First-principles data

the reaction AlCl3* → AlCl2* + Cl* on Al/Ni-terminated NiAl(110) precovered with 3.0 (EtCp) per nm², 1.64 nm² cell | harmonic transition-state theory on RPBE//rev-vdW-DF2 (remark: may be too fast, as any rise to the separated fragments isn't counted) | log10 of the forward rate coefficient in s⁻¹ at 200 °C 8.6 | log10 of the forward rate coefficient in s⁻¹ at 300 °C 9.3 | log10 of the forward rate coefficient in s⁻¹ at 400 °C 9.8
surface reaction CH3CH2I_ads → CH2CH2I_ads + H_ads on Rh(111) with 3.0 × 10¹⁴ cm⁻² of preadsorbed CH2CHCH2, simulation cell of 1.01 nm² in the surface plane | harmonic transition-state theory on r²SCAN+rVV10//rev-vdW-DF2 (remark: the same calculation in rev-vdW-DF2 missed its lab check on clean surfaces' barriers; the slab's lower magnetic state isn't used) | log10 of the forward rate coefficient in s⁻¹ at 200 °C 3.0 | log10 of the forward rate coefficient in s⁻¹ at 300 °C 4.5 | log10 of the forward rate coefficient in s⁻¹ at 400 °C 5.5
N2H4* → NH2NH* + H* on Cp-precovered Ir(111) (1.9 Cp/nm²), simulation cell of 1.61 nm² in the surface plane | harmonic transition-state theory on optB88-vdW//rev-vdW-DF2 (remark: the same calculation in rev-vdW-DF2 missed its lab check on clean surfaces' barriers; the layer has a lower arrangement that the search missed) | log10 of the forward rate coefficient in s⁻¹ at 200 °C 4.3 | log10 of the forward rate coefficient in s⁻¹ at 300 °C 5.6 | log10 of the forward rate coefficient in s⁻¹ at 400 °C 6.5 | log₁₀(k_−1/s⁻¹), reverse step, per site with θ = 1 for each reacting adsorbate, T = 300 °C 4.7
MoI4* + Si* → MoI3* + SiI* at the Si-terminated (112) facet of tetragonal MoSi2 with 16.9 Si per nm² already preadsorbed, simulation cell of 1.24 nm² in the surface plane | harmonic transition-state theory on RPBE//rev-vdW-DF2 (remark: the surface itself rearranges; the layer rearranges into a lower form than its reference; the layer has a lower arrangement that the search missed; the barrier may be too high, as the path starts above the reactants' lowest state; may be too fast, as any rise to the separated fragments isn't counted) | log10 of the forward rate constant in s⁻¹ at 200 °C, per site at unit coverages 1.7 | log10 of the forward rate constant in s⁻¹ at 300 °C, per site at unit coverages 3.7 | log10 of the forward rate constant in s⁻¹ at 400 °C, per site at unit coverages 5.0
reaction Ru(dmpd)2* → Ru(CH3C(CH)CHC(CH2)CH3)(dmpd)* + H* on Ru(0001) precovered with 5.0 H per nm², 1.59 nm² cell, dmpd: 2,4-dimethylpentadienyl | harmonic transition-state theory on RPBE//rev-vdW-DF2 (remark: the search may have missed a lower arrangement of the layer; may be too fast, as any rise to the separated fragments isn't counted; the reactant is unbound in this method, so this means little) | log10 of the forward rate coefficient in s⁻¹ at 200 °C 10.5 | log10 of the forward rate coefficient in s⁻¹ at 300 °C 11.0 | log10 of the forward rate coefficient in s⁻¹ at 400 °C 11.3
decomposition of Al(N(CH3)2)2Cl* to Al(N(CH3)2)Cl* and N(CH3)2* on the Al/Ru-terminated (110) surface of RuAl | harmonic transition-state theory on RPBE//rev-vdW-DF2 | log10 of the forward rate coefficient in s⁻¹ at 200 °C 5.3 | log10 of the forward rate coefficient in s⁻¹ at 300 °C 6.6 | log10 of the forward rate coefficient in s⁻¹ at 400 °C 7.5 | log₁₀(k_−1/s⁻¹), reverse step, per site with θ = 1 for each reacting adsorbate, T = 300 °C 8.0 | base-10 logarithm of the reactive sticking coefficient at 300 °C -3.7
the reaction WO(C6H6)* → WO* + C6H6* on W(110) | harmonic transition-state theory on optB88-vdW//rev-vdW-DF2 (remark: the same calculation in rev-vdW-DF2 missed its lab check on barriers; an adsorbate's ring lies on the surface, and has nearly left its metal) | log10 of the forward rate coefficient in s⁻¹ at 200 °C 4.8 | log10 of the forward rate coefficient in s⁻¹ at 300 °C 6.3 | log10 of the forward rate coefficient in s⁻¹ at 400 °C 7.4
the reaction SiH3SiHSiH2* → SiH3SiH* + SiH2* on Co/Si-terminated CoSi2(110) | harmonic transition-state theory on optB88-vdW//rev-vdW-DF2 (remark: the same calculation in rev-vdW-DF2 missed its lab check on barriers; the saddle has no imaginary mode on a rigid slab; the barrier may be too low, as DFT didn't follow the whole path) | log10 of the forward rate coefficient in s⁻¹ at 200 °C 10.7 | log10 of the forward rate coefficient in s⁻¹ at 300 °C 11.1 | log10 of the forward rate coefficient in s⁻¹ at 400 °C 11.4 | log₁₀(k_−1/s⁻¹), reverse step, per site with θ = 1 for each reacting adsorbate, T = 300 °C 7.3
surface reaction Ti(CH3)Cl3_ads → Ti(CH3)Cl2_ads + Cl_ads on C54-type TiSi2(131) terminated by both Si and Ti atoms (axis convention a < b < c) | harmonic transition-state theory on optB88-vdW//rev-vdW-DF2 (remark: the same calculation in rev-vdW-DF2 missed its lab check on barriers; the barrier may be too low, as DFT didn't follow the whole path; it probably has a faster way to split) | log10 of the forward rate coefficient in s⁻¹ at 200 °C 11.1 | log10 of the forward rate coefficient in s⁻¹ at 300 °C 11.4 | log10 of the forward rate coefficient in s⁻¹ at 400 °C 11.6 | log₁₀(k_−1/s⁻¹), reverse step, per site with θ = 1 for each reacting adsorbate, T = 300 °C 1.4 | base-10 logarithm of the reactive sticking coefficient at 300 °C 0.0
the reaction MoO2Br2* → MoO2Br* + Br* on Mo(110) precovered with 10.7 NH per nm², 1.12 nm² cell | harmonic transition-state theory on RPBE//rev-vdW-DF2 (remark: the layer rearranges into a higher form than its reference, and a lower one may exist; may be too fast, as any rise to the separated fragments isn't counted) | log10 of the forward rate coefficient in s⁻¹ at 200 °C 4.4 | log10 of the forward rate coefficient in s⁻¹ at 300 °C 5.8 | log10 of the forward rate coefficient in s⁻¹ at 400 °C 6.8 | log10 of the unblocked reaction probability per gas-surface encounter at 300 °C (no blocking by the layer) -3.8
decomposition of AlCl2* to AlCl* + Cl* over Al/Co-terminated CoAl(110) in the presence of preadsorbed atomic phosphorus (5.5 atoms/nm²), simulation cell of 0.91 nm² in the surface plane | harmonic transition-state theory on r²SCAN+rVV10//rev-vdW-DF2 (remark: the same calculation in rev-vdW-DF2 missed its lab check on clean surfaces' barriers; the energy of spin polarization is rev-vdW-DF2's; the program warned about an electronic state; the saddle has no imaginary mode on a rigid slab; the surface itself rearranges; the slab's lower magnetic state isn't used) | log10 of the forward rate coefficient in s⁻¹ at 200 °C 0.7 | log10 of the forward rate coefficient in s⁻¹ at 300 °C 2.7 | log10 of the forward rate coefficient in s⁻¹ at 400 °C 4.2
cyclo[C(CO)CHCHCHCH]* → cyclo[C(CO)CCHCHCH]* + H* on Pt(111) | harmonic transition-state theory on r²SCAN+rVV10//rev-vdW-DF2 (remark: the same calculation in rev-vdW-DF2 missed its lab check on barriers) | log10 of the forward rate coefficient in s⁻¹ at 200 °C 0.8 | log10 of the forward rate coefficient in s⁻¹ at 300 °C 3.1 | log10 of the forward rate coefficient in s⁻¹ at 400 °C 4.8 | log₁₀(k_−1/s⁻¹), reverse step, per site with θ = 1 for each reacting adsorbate, T = 300 °C 6.2 | base-10 logarithm of the reactive sticking coefficient at 300 °C 0.0